Simulation summary

WSi2 [#139], freestanding (001) thin film (t = 3.12 nm), atomic layers: 24, termination: Si on W (both faces), unrelaxed first interlayer spacing: 1.29 Å, temperature: 300 K, current direction: [110] by DFT-r2SCAN (remark: not checked against measurements) => Sharvin conductance per width GSh/W at a Fermi-level offset of -0.2 eV 11.2 G₀/nm, Sharvin conductance per width GSh/W at a Fermi-level offset of -0.1 eV 8.23 G₀/nm, Sharvin conductance per width GSh/W at a Fermi-level offset of +0.1 eV 8.48 G₀/nm, Sharvin conductance per width GSh/W at a Fermi-level offset of +0.2 eV 9.13 G₀/nm
TaAs [#109], freestanding (001) thin film (t = 0.59 nm), asymmetric slab of 4 atomic layers, ordered H adlayer (8.4 atoms/nm²) on the Ta-terminated top surface, 300 K, transport along the lower-conductivity in-plane <100> direction by DFT-r2SCAN (remark: not checked against measurements; magnetic here, unlike the bulk, perhaps spuriously; functionals differ widely on its moments) => ballistic conductance per unit width 2.07 G₀/nm, ballistic conductance normalised to cross-sectional area 0.274 ×10¹⁵ S/m², area-normalized ballistic conductance relative to bulk 6.70, electrical conductivity normalized to the bulk value for the same constant relaxation time 4.43, ratio of majority-spin to total ballistic conductance 42 %, fraction of the adsorbate-free film's ballistic conductance along the same lattice direction 0.638
OsAl [Pm-3m], free-standing 1.06 nm thick (110) film, 5 atomic layers, 300 K, current along [001] by DFT-r2SCAN (remark: not checked against measurements) => Sharvin conductance per width GSh/W at a Fermi-level offset of -0.2 eV 15.3 G₀/nm, Sharvin conductance per width GSh/W at a Fermi-level offset of -0.1 eV 15.3 G₀/nm, Sharvin conductance per width GSh/W at a Fermi-level offset of +0.1 eV 14.7 G₀/nm, Sharvin conductance per width GSh/W at a Fermi-level offset of +0.2 eV 13.7 G₀/nm
Re [#194], freestanding (10-11) thin film (t = 1.05 nm), 10 atomic layers, both surfaces Re-terminated and cleaved 0.35 Å above the next layer, T = 300 K, transport along [11-2-3] by RPBE on rescaled r2SCAN geometries (remark: not checked against measurements) => Sharvin conductance per width GSh/W at a Fermi-level offset of -0.2 eV 11.5 G₀/nm, Sharvin conductance per width GSh/W at a Fermi-level offset of -0.1 eV 10.3 G₀/nm, Sharvin conductance per width GSh/W at a Fermi-level offset of +0.1 eV 9.06 G₀/nm, Sharvin conductance per width GSh/W at a Fermi-level offset of +0.2 eV 11.1 G₀/nm